DFT results

Task: estimate the PBE result for a neutral aluminum vacancy (next to 2 Ni, 2 Rh and 4 Ru) in Ru3Rh2NiAl6 (C2/m) (24-atom cell).
Answer: density of states within about 0.4 eV of the Fermi level 0.448 states/eV per atom

Q: What does PBEsol give for copper replacing cobalt in alpha′-CoFe (1 in 16) (remark: doubtful)?
A: The density of states within about 0.4 eV of the Fermi level is 0.684 states/eV per atom and the spin polarisation near the Fermi level is -55.45 %.

Q: What does r2SCAN give for carbon replacing silicon (next to 1 Co, 6 Ni and 6 Si) in CoNi3Si4 (R3) (1 in 16)?
A: The density of states within about 0.4 eV of the Fermi level is 0.307 states/eV per atom.

Q: What does MS2 give for tantalum replacing tungsten in hP12-WB2 (25% Ta)?
A: The density of states within about 0.4 eV of the Fermi level is 0.264 states/eV per atom.

Q: What does PBEsol give for B substituting for C in HfZrCN (R3m) (1 in 7)?
A: The density of states within about 0.4 eV of the Fermi level is 0.240 states/eV per atom.

Task: estimate the PBEsol result for Co substituting for Pt in PtPdSi (I-4m2) (1 in 8).
Answer: density of states within about 0.4 eV of the Fermi level 0.375 states/eV per atom

Q: What does PBEsol give for titanium replacing hafnium (site 1 of 2) in Hf4WC5 (R-3m) (1 in 12)?
A: The density of states within about 0.4 eV of the Fermi level is 0.205 states/eV per atom.

Q: What does PBEsol give for BaSrBi6 (P4/mmm)?
A: The density of states within about 0.4 eV of the Fermi level is 0.557 states/eV per atom.

Q: What does PBE give for zinc replacing aluminum in MgAl2 (I41/amd) (under +1.5% of biaxial strain in the (001) plane, 1 in 16)?
A: The density of states within about 0.4 eV of the Fermi level is 0.403 states/eV per atom.

Q: What does PBEsol give for Hf2Ta2NbC5 (Cm)?
A: The density of states within about 0.4 eV of the Fermi level is 0.277 states/eV per atom.

Task: estimate the PBEsol result for fluorine replacing oxygen in CoNiO2 (R-3m) (12.5% F) (remark: not the ground state; doubtful).
Answer: density of states within about 0.4 eV of the Fermi level 0.999 states/eV per atom, spin polarisation near the Fermi level -55.82 %, net spin moment of the cell 17.66 μB and largest spin moment on one atom 2.456 μB

Task: estimate the PBE result for chromium replacing vanadium in VFeCoGe (F-43m) (1 in 8).
Answer: density of states within about 0.4 eV of the Fermi level 0.716 states/eV per atom, net spin moment of the cell 16.84 μB and largest spin moment on one atom 1.991 μB

Task: estimate the r2SCAN result for lead replacing indium (next to 4 As and 2 P) in In3P2As (I4/mmm) (6.67% Pb).
Answer: density of states within about 0.4 eV of the Fermi level 0.458 states/eV per atom

Task: estimate the PBEsol result for tin replacing aluminum (next to 6 Al and 6 Cu) in η2-AlCu (20% Sn).
Answer: density of states within about 0.4 eV of the Fermi level 0.249 states/eV per atom

Task: estimate the WC result for a neutral Zn vacancy (4-fold site) in CaZn2AsSb (P3m1) (30-atom cell).
Answer: density of states within about 0.4 eV of the Fermi level 0.168 states/eV per atom

Q: What does optB88-vdW give for magnesium replacing indium in InGaAsSb (R3m) (1 in 7) (remark: doubtful)?
A: The density of states within about 0.4 eV of the Fermi level is 0.161 states/eV per atom.

Task: estimate the optB88-vdW result for CaAsP2 (C2/m).
Answer: density of states within about 0.4 eV of the Fermi level 0.083 states/eV per atom and energy of mixing from CaAs3 and CaP3 in the C2/m structure 36.65 meV/atom

Task: estimate the LDA result for arsenic replacing tin (next to 4 Au and 2 Cu) in Au2CuSn3 (Cmc21) (8.33% As).
Answer: density of states within about 0.4 eV of the Fermi level 0.370 states/eV per atom

Q: What does MS2 give for platinum replacing palladium in MnFePdSi (F-43m) (25% Pt)?
A: The density of states within about 0.4 eV of the Fermi level is 0.365 states/eV per atom, the spin polarisation near the Fermi level is 74.99 %, the net spin moment of the cell is 19.99 μB and the largest spin moment on one atom is 3.345 μB.

Q: What does revPBE give for tungsten replacing osmium in double perovskite Ba2LiOsO6 (1 in 4) (remark: doubtful)?
A: The density of states within about 0.4 eV of the Fermi level is 0.244 states/eV per atom.

Q: What does LAK give for boron replacing carbon in Nb2CN (Imm2) (25% B)?
A: The density of states within about 0.4 eV of the Fermi level is 0.562 states/eV per atom.

Q: What does PBEsol give for CoSn2 (I4/mcm)?
A: The density of states within about 0.4 eV of the Fermi level is 0.538 states/eV per atom.

Q: What does PBE give for TaWSi4 (C2/m)?
A: The density of states within about 0.4 eV of the Fermi level is 0.251 states/eV per atom.

Task: estimate the LDA result for nickel replacing cobalt in CoCuSi4 (R-3m) (1 in 4).
Answer: density of states within about 0.4 eV of the Fermi level 0.293 states/eV per atom